First-principles data

formula, system, functional, remark, dissociation energy (T = 0 K) [eV]
gas-phase dissociation SnMe3(OMe)⁺ → SnMe2(OMe) + CH3⁺, -, ωB97M-V//ωB97X-D3(BJ), not checked against measurements, 4.12
the gas-phase dissociation WOCl4(C2H4)⁺ (rearranged) → WCl4(C2H4) + O⁺, -, ωB97M-V//ωB97X-D3(BJ), not checked against measurements; a ground state's spin is unsure, 10.03
dissociation of gas-phase Si2F6⁺ into SiF3SiF2⁺ and F, parent molecule: hexafluorodisilane, ωB97M-V//ωB97X-D3(BJ), not checked against measurements, 3.37
gas-phase dissociation ZrCl3(OSiMe3)⁺ → ZrCl3 + OSiMe3⁺ (rearranged), -, ωB97M-V//ωB97X-D3(BJ), not checked against measurements, 2.10